| formula | symmetry | case | functional | remark | result |
|---|---|---|---|---|---|
| CrMoWC₃ | Amm2 | - | HSE | - | D(E) averaged from about 0.4 eV below to about 0.4 eV above EF 0.175 states/eV per atom |
| Sn₂Ge₅Si | Pm | - | HISS | - | D(E) averaged from about 0.4 eV below to about 0.4 eV above EF 0.012 states/eV per atom |
| Ga₂Ag₂Mg₂Ba | R3̄m | indium substitutional on gallium (In(Ga)), 1 in 8 | GGA-PBEsol | - | D(E) averaged from about 0.4 eV below to about 0.4 eV above EF 0.527 states/eV per atom |
| CoTa₄P | P4/mcc | - | GGA-PBEsol | - | D(E) averaged from about 0.4 eV below to about 0.4 eV above EF 0.738 states/eV per atom |
| Pt₆Ir₂GeSi₇ | Pm | - | LDA | - | D(E) averaged from about 0.4 eV below to about 0.4 eV above EF 0.221 states/eV per atom |
| Zr₃HfCN₃ | P4mm | tungsten substitutional on zirconium (W(Zr)) (next to 6 N), 1 in 12 | HSE12 | - | D(E) averaged from about 0.4 eV below to about 0.4 eV above EF 0.225 states/eV per atom |
| Sc8As3Te4S | R-3m | neutral As vacancy, 32-atom cell | HSE | - | D(E) averaged from about 0.4 eV below to about 0.4 eV above EF 0.402 states/eV per atom |
| Al4N2PSb | Cm | - | r²SCAN | doubtful: the cells may differ in a second way, such as a distortion that only some of them made, so their differences needn't come from the stated change | D(E) averaged from about 0.4 eV below to about 0.4 eV above EF 0.154 states/eV per atom |
| ZnZrSc₂ | P4/mmm | neutral zinc monovacancy (V(Zn)), 32-atom cell | GGA-PBEsol | - | D(E) averaged from about 0.4 eV below to about 0.4 eV above EF 1.086 states/eV per atom |
| Pt₂IrLa₃ | C2/m | nickel substitutional on platinum (Ni(Pt)) (site 1 of 2), 1 in 12 | r²SCAN | - | D(E) averaged from about 0.4 eV below to about 0.4 eV above EF 0.592 states/eV per atom |
| Pb₃NiY₅ | P6₃/mcm | neutral nickel monovacancy (V(Ni)), 36-atom cell | r²SCAN | - | D(E) averaged from about 0.4 eV below to about 0.4 eV above EF 0.636 states/eV per atom |
| hcp Cu | P63/mmc | - | BEEF-vdW | - | D(E) averaged from about 0.4 eV below to about 0.4 eV above EF 0.321 states/eV per atom |
| enargite-type Cu₃SbS₄ | - | lead substitutional on copper (Pb(Cu)) (site 1 of 2), 1 in 12 | GGA-PBEsol | - | D(E) averaged from about 0.4 eV below to about 0.4 eV above EF 0.377 states/eV per atom |
| MnAcOTe₂ | C2/m | neutral oxygen monovacancy (V(O)), 30-atom cell | r²SCAN | not the ground state | D(E) averaged from about 0.4 eV below to about 0.4 eV above EF 0.215 states/eV per atom; electron spin polarization in an energy window around EF 56.36 %; total spin magnetic moment of the cell 26.14 μ_B; largest atomic spin magnetic moment 4.300 μ_B |
| SnPd₆Mg₅ | P2/m | zinc substitutional on palladium (Zn(Pd)) (next to 7 Mg, 6 Pd and 1 Sn), 1 in 12 | HISS | - | D(E) averaged from about 0.4 eV below to about 0.4 eV above EF 0.278 states/eV per atom |
| Ca6Sn2NS | Fm-3m | Al substituting for Sn, 1 in 8 | MS-B86bl | - | D(E) averaged from about 0.4 eV below to about 0.4 eV above EF 0.474 states/eV per atom |